Simulation summary

Calculations on the reaction MoH2(cyclo[CCHCHCHCH])(Cp)* → MoH2(Cp)* + cyclo[CCHCHCHCH]* on Si-terminated hexagonal MoSi2(10-11) with harmonic transition-state theory on optB88-vdW//rev-vdW-DF2 (remark: the same calculation in rev-vdW-DF2 missed its lab check on barriers) yield a log10 of the forward rate coefficient in s⁻¹ at 200 °C of 10.2, a log10 of the forward rate coefficient in s⁻¹ at 300 °C of 10.7, a log10 of the forward rate coefficient in s⁻¹ at 400 °C of 11.0 and a log₁₀(k_−1/s⁻¹), reverse step, per site with θ = 1 for each reacting adsorbate, T = 300 °C of 4.3.
With LC-ωPBE-D3(BJ)/SMD//B3LYP-D4, we obtain for the cleavage of the Si-H bond of SiH(GeH₃)₂-H (a cluster model of SiGe) by HF with H₃O⁺ in aqueous solution (3 further explicit waters, etchant at 1 mol/L, its parts already together, direct path with no adduct) (remark: this method missed its lab check; the change with temperature is unreliable) a base-10 logarithm of the per-bond Eyring rate in s⁻¹ at 80 °C and a pre-associated etchant concentration of 1 mol L⁻¹ of -3.8.
With r2SCAN+rVV10, we obtain for the band of the bend of SiH bonded to two Ge and Si (2 modes per cell) at the reacting site after the step Si2H6(g) → Si2H5* + H* (at the two atoms of one dimer (bare Si and bare Si)) on clean Si₀.₂₅Ge₀.₇₅(001) with the 2×1 reconstruction (2.5 nm² cell) (remark: not checked against measurements; the product may have lower forms) an infrared band strength per cell for out-of-plane polarisation of 0.2 km/mol.
Calculations on an aluminum–indium defect pair (Al_Ge–In_Ge) in Ge (net spin 1 μB at charge -1 and 0 μB at charge -2) with DD-r2SCAN (remark: the pair isn't bound at some charges; such values missed their lab check) yield a Franck–Condon shift dFC in charge state -1, from the geometry of charge state -2 of 0.11 eV, a Huang–Rhys factor on the q = -1 potential energy surface, starting from the q = -2 structure of 7.9, an effective phonon frequency ħΩ for charge state -1 in the -1/-2 configuration coordinate diagram of 14 meV, a Franck–Condon shift dFC in charge state -2, from the geometry of charge state -1 of 0.15 eV, a Huang–Rhys factor on the q = -2 potential energy surface, starting from the q = -1 structure of 8.9 and an effective phonon frequency ħΩ for charge state -2 in the -1/-2 configuration coordinate diagram of 17 meV.
With RPBE on r2SCAN geometries, we obtain for the recoil ejection of SiHCl2 from the surface of Si(110), with one H on each top Si atom, then modified (added HCl: 3.2 per nm²) (kick along the outward normal to the group SiHCl2 as a whole, which has 1 Si-Si bond to the surface and whose Si lies 1.43 Å below the highest atom, 1.25 nm² cell at 0 K) (remark: the same calculation in r2SCAN missed its lab check on differences between elements' cohesive energies) a ΔE for removal of neutral SiHCl₂ to infinity (all atoms frozen) of 2.28 eV.
With GGA-PBEsol, we obtain for a platinum interstitial defect (Ptᵢ) in GaAs (in the lowest form on its migration path) (remark: the same calculation in r2SCAN missed its lab check) a relaxation volume ΔV_rel of the 0 charge state of 16.9 Å^3.
Calculations on the dissociation of adsorbed SiH₃CH₃ into adsorbed SiH₂CH₃ and H on the Br-covered, Si-terminated TaSi₂(10-12) surface (7.9 Br nm⁻²) (1.53 nm² cell) with RPBE//rev-vdW-DF2 (remark: the surface itself rearranges; an adsorbed state may be short-lived; the layer has a lower arrangement that the search missed; the layer rearranges into a higher form than its reference, and a lower one may exist; may include a further rebuilding of the surface; only an estimate, as no saddle converged; the reactant is unbound in this method, so this means little) yield an activation barrier relative to the adsorbed reactant of 1.97 eV.
With r2SCAN ΔSCF on r2SCAN+rVV10 geometries, we obtain for a surface O atom (bonded to 2 Hf, and to C of the adsorbate; 0.7 Å below the adsorbate-free surface's top heavy atom) beside intact adsorbed Co(CO)3(NO) on monoclinic HfO₂(-111) hydroxylated to 2.3 bridged and 2.3 terminal OH groups/nm² (coverage 0.76 per nm²) (remark: its lab check passed, but had no case like this; a bond of the surface opens) an EB(O 1s) (adsorbate-free surface E_vac = 0, calibrated to one experimental line) of 536.77 eV, a XPS chemical shift of O 1s from the substrate component of 1.57 eV, an O 1s core-level shift excluding final-state screening, relative to the same line of the substrate of 1.07 eV and an O 1s final-state shift vs. the substrate line of 0.50 eV.
With HISS, we obtain for C on O's site with added H near the interface of amorphous Al2O3 on bixbyite In2O3(001) (0.4 Å into the amorphous Al2O3 from interface 1) (remark: one site in one model; a metastable level in HSE06; the passivant doesn't stay bonded at the defect; a nearby site is lower; a lower state of another sort isn't counted; includes a wider rearrangement of the stack; an unsure charge correction; its depth differs with its charge; the same calculation in HSE06 missed its lab check) a +7/+6 transition level above the VBM of bixbyite In₂O₃ of 2.47 eV.
With LAK on r2SCAN geometries, we obtain for an O atom (bonded to 1 In, 2 Ga and 1 Zn; 2.68 Å from the defect) at interstitial H (charge -1; as a hydroxyl; nearest metals Ga at 2.4 Å, Zn at 2.5 Å, In at 2.6 Å, Zn at 2.8 Å and Zn at 2.8 Å) in In-Ga-Zn oxide (amorphous, 1:3:2 metal atomic ratio) (remark: such values missed their lab check; a learned potential made the glass; metals trap two of the electrons, and in HSE06 such forms are almost never as stable as charge +1) a ¹⁷O NMR quadrupolar coupling parameter C_Q of -2.92 MHz.
Calculations on the aqueous cleavage of the Si-Si bond of SiHF-Si on an edge of a ten-atom cage cut from silicon and capped with H, as on a (100) face (a cluster model of silicon) by HF with H3O⁺ (3 further explicit waters, etchant at 1 mol/L, its parts already together, associative path) with LC-ωPBE-D3(BJ)/SMD//B3LYP-D4 (remark: this method missed its lab check; B3LYP-D4 and ωB97M-V disagree, so the saddle may be misplaced) yield a Gibbs free energy barrier at 25 °C (largest rise from the reactants or any preceding minimum) of 118.9 kJ/mol and a base-10 logarithm of the per-bond Eyring rate in s⁻¹ at 25 °C and a pre-associated etchant concentration of 1 mol L⁻¹ of -8.0.
Calculations on a calcium–hydrogen defect pair (Ca_Ga–Hᵢ) in GaN (charge +1, spin 1/2, about C1 symmetry, nucleus: Ga with 4 N at 1.91 to 1.98 Å, 1.98 Å from the atom with the most spin) with HSE06 (remark: the isotropic part lacks core polarization) yield a smallest-magnitude principal value of the ⁶⁹Ga hyperfine tensor of -81.8 MHz, a middle principal value of A(⁶⁹Ga) by magnitude of -86.1 MHz and a largest-magnitude principal value of the ⁶⁹Ga hyperfine tensor of -89.6 MHz.
Calculations on the band of the Se-H stretch of SeH bonded to Hf (one mode per cell) at the reacting site after the step O-HfCl3* + H2Se → O-HfCl2(SeH)* + HCl (earlier: HfCl4 binds at O-H and loses Cl as HCl) on α-cristobalite SiO2(101) with 4.9 single silanols per nm² (1.6 nm² cell) with r2SCAN+rVV10 (remark: not checked against measurements; the product may have lower forms) yield an infrared band strength per cell for out-of-plane polarisation of 2.4 km/mol.
With r2SCAN+rVV10, we obtain for bromine at the tellurium position (Br_Te) in cubic ordered Mg₀.₇₅Cd₀.₂₅Te [#215] (an ordered alloy) (remark: this charge state isn't settled) a Q_Bader(Br), q = +1 of -0.91 e and a Q_Bader(Br), q = -1 of -0.93 e.
With rev-vdW-DF2, we obtain for the reaction cyclo[C(CHCH2)CCCHCH]* → cyclo[C(CHCH)CCCHCH]* + H* on Al-terminated NiAl(100) (remark: not checked against measurements) a reaction energy E_rxn, non-interacting separate adsorbates of -0.18 eV.
Calculations on one Xe atom in hydrogenated amorphous silicon, with 10% H (modelled as H12Si108) with PBE0-D3(BJ) on r2SCAN+rVV10 geometries (remark: not checked against measurements; a learned potential made the glass) yield a solution energy E_sol at the lowest-energy site (gas-phase reference, negative = bound, median over 5 simulation cells) of 0.16 eV.
With ωB97X-D3(BJ), we obtain for the reactant complex of the gas-phase protolysis MnCp2 + CH3CH2OH → Mn(CH3CH2O)Cp + CpH (sextet) a Hirshfeld charge of the first reactant fragment of -0.17 e and an α minus β electron population on the first reactant's atoms of 4.94.
With r²SCAN, we obtain for Ti diffusion along the coincidence interface between Rh (111) and the Ta-terminated (0001) face of WC-type TaN (matched at 16:13 surface cells, rotated by 13.9°, TaN strained by 1.5% and 1.5%) (remark: this method missed its lab check; an idealized interface) a relative stability of substitutional Ti (energy above the lowest-energy Ti state there) of 0.00 eV and an energy of the Ti_Rh–V_Rh pair relative to the most stable Ti state there of 1.26 eV.
Calculations on the reaction Rh(cod)(Cp)* + O* → Rh(cod)* + cyclo[CH(O)CHCHCHCH]* on Rh(100) (cod: 1,5-cyclooctadiene) with harmonic transition-state theory on RPBE//rev-vdW-DF2 (remark: the path may rise further; the barrier may be too low, as DFT didn't follow the whole path; only an estimate, as no saddle converged) yield a log10 of the forward rate coefficient in s⁻¹ per surface site at 200 °C, for unit coverages of the reactants of 6.7, a log10 of the forward rate coefficient in s⁻¹ per surface site at 300 °C, for unit coverages of the reactants of 7.7, a log10 of the forward rate coefficient in s⁻¹ per surface site at 400 °C, for unit coverages of the reactants of 8.4 and a log₁₀(k_−1/s⁻¹), reverse step, per site with θ = 1 for each reacting adsorbate, T = 300 °C of -0.3.
Calculations on an aluminum interstitial defect (Alᵢ) in MgO (charge +1, no free-carrier scattering, 1e20 defects/cm³) with r2SCAN + T-matrix and Boltzmann transport (remark: this method missed its lab check on dopants that give free carriers; the defect's scattering is probably a little low) yield a ⟨τph-def⁻¹⟩ at 2 THz of 11 ns⁻¹, a ⟨τph-def⁻¹⟩ at 3 THz of 110 ns⁻¹, a ⟨τph-def⁻¹⟩ at 4 THz of 380 ns⁻¹, a ⟨τph-def⁻¹⟩ at 6 THz of 300 ns⁻¹, a ⟨τph-def⁻¹⟩ at 8 THz of 320 ns⁻¹ and a ⟨τph-def⁻¹⟩ at 12 THz of 320 ns⁻¹.
With r2SCAN on r2SCAN+rVV10 geometries, we obtain for a C atom (in a molecule with no bond to the surface; bonded to 2 H and 2 C) of intact adsorbed (2,4-dimethylpentadienyl)(ethylcyclopentadienyl)ruthenium on hydroxyl-terminated α-Al₂O₃(0001) at a bridging OH coverage of 15.3 nm⁻² (coverage 0.73 per nm²) a net Bader charge of the carbon atom in the ground state of 0.07 e, a Q_Bader of C (final state, incl. core-hole charge) of -1.07 e and a gain in QTAIM electron population of the adsorbate due to the core hole (exaggerates the charge transfer) of 0.05.
Calculations on an O atom (bonded to 4 In at 2.11 to 2.27 Å) in indium zinc oxide (amorphous, 1 In per 1 Zn) (defect-free, quenched sample 7) with r2SCAN with semicore states (remark: such values missed their lab check; a learned potential made the glass; the sign means little, as η is near 1) yield a ¹⁷O NMR quadrupolar coupling parameter C_Q of 1.51 MHz.
With RPBE, we obtain for hexagonal SiC [#186] (wurtzite structure, in tension along [0001], other stresses relaxed) (remark: the same calculation in r2SCAN missed its lab check) a theoretical tensile strength, taken at the first true-stress peak of 42.9 GPa.
Calculations on initially bare tetragonal SrTiO3(001), TiO2-ended, after replacing 2.5 O per nm² by S (1.21 nm² cell) with r2SCAN+rVV10 (remark: a rebuilt layer, which a real surface needn't reach) yield a mean net Bader charge before modification, lifted surface Sr atoms bonded to 2 added S atoms of 1.62 e and an average Bader charge after modification on lifted surface Sr bonded to 2 added S of 1.61 e.
With r2SCAN+rVV10, we obtain for niobium (110) surface, bare before adsorption, with 13.0 × 10¹⁴ N atoms/cm² adsorbed (0.92 nm² cell) (remark: a rebuilt layer, which a real surface needn't reach) an average Bader partial charge on added N with 6-fold Nb coordination and at least one bonded Nb more than 0.6 Å above it of -1.74 e and an average bond distance r(N–Nb) for added N located more than 0.6 Å below the topmost of its 6 bonded Nb of 2.163 Å.
Calculations on Ru(Me-amd)2(CO) adsorbed on Al/Ru-terminated RuAl(110) (Me-amd: N,N'-dimethylacetamidinate) with r2SCAN+rVV10//rev-vdW-DF2 (remark: the same calculation in rev-vdW-DF2 missed its lab check; the slab's lower magnetic state isn't used) yield a formation energy w.r.t. Ru(s) + CH₄(g) + NH₃(g) + H₂O(g) + H₂(g) of 8.68 eV.
With r2SCAN+rVV10, we obtain for AlN(0001), with OH on three in four of the top Al atoms and H2O on the rest, after adsorbing 2.0 HF per nm² (1.00 nm² cell) (remark: a rebuilt layer, which a real surface needn't reach; from a provisional projection; the polar slab has an unscreened field; the starting surface has a lower form) an arithmetic mean of the H-N ICOHP over added H atoms bonded to 1 N of -9.52 eV and a mean ICOBI per H–N bond, added H with 1 N neighbors of 0.86.
With transition-state theory on PBEsol, we obtain for a lone Au adatom at a square-microfaceted A step on Pt(111) (remark: the same calculation in r2SCAN+rVV10 missed its lab check on barriers) a hopping rate per path for step descent at 25 °C of 8.7e+08 s⁻¹, a hopping rate per path for step descent at 100 °C of 3.6e+09 s⁻¹, a hopping rate per path for step descent at 250 °C of 1.8e+10 s⁻¹ and a hopping rate per path for step descent at 400 °C of 4.5e+10 s⁻¹.
Calculations on nitrogen at the oxygen position (N_O) in argutite (GeO₂) (net spin 1 μB at charge +2 and 0 μB at charge +1, in a metastable form at charge +2) with HISS (remark: one charge is never the lowest (negative U); such values missed their lab check) yield a vertical optical emission energy, conduction band to defect, charge +2 before capture of 1.42 eV and a vertical optical ionization energy, hole to the valence band, initial charge state +2 of 3.62 eV.
With DD-RSH-CAM, we obtain for calcium at the zinc position (Ca_Zn) in zinc blende ZnS (remark: a charge may not be stable; a further charge may be stable) a q_max (stable charge states) of 2 e and a minimum stable charge state of 0.00 e.
With r²SCAN, we obtain for a substitutional vanadium atom in hexagonal Zr [#194] a μ(V) of 2.46 Bohr magnetons, a V_rel of -7.6 Å^3 and a d_min(V-Zr) of 3.07 Å.
With HSE06-D3(BJ)//r2SCAN+rVV10, we obtain for the ligand transfer F* + Zn(C2H5)2 → C2H5* + ZnF(C2H5), which hands C2H5 to a top La atom (originally bonded to 9 F) on LaF3(0001) (1.33 nm² cell) (remark: not checked against measurements) an adsorption energy before reaction (negative if bound) of -0.84 eV, an energy of the separated products relative to the separated reactants of 1.71 eV, a reaction energy before product desorption, relative to the separated reactants of 0.68 eV and a desorption energy of the product molecule of 1.03 eV.